DFT results

crystal, space group, case, theory, remark, E_form [eV]
monoclinic PdSeS, "P2₁/c, no. 14", "neutral vacancy on the Se sublattice, 24-site supercell, all Δμ = 0 relative to the elemental phases", PBEsol, -, 1.65
hexagonal RbNiCl₃, "P6₃/mmc, no. 194", "neutral vacancy on the Cl sublattice, 30-site supercell, all Δμ = 0 relative to the elemental phases", PBEsol, doubtful: it includes the strain energy of another functional's geometry, 2.31
HgZnSeTe, R3m, "neutral Te-on-Se antisite, 28-atom cell, from the pure elements", PBEsol, -, 0.35
GeSi7, R3, "neutral Si vacancy (site 1 of 3), 32-atom cell, Si-rich", PET-OMAD-S (machine-learned potential), -, 1.38